B3LYP-D4/C-PCM with no outer waters run on [Mg(C4H4O6)(H2O)5] in aqueous solution, octahedral, singlet, ligand bound by 1 carboxyl O, protonated at alcohol O ×2; ligand, in any protonation state: L-tartrate finished: bond length from Mg to the ligand's carboxyl O = 2.055 Å, shortest bond length from Mg to water = 2.085 Å, longest bond length from Mg to water = 2.104 Å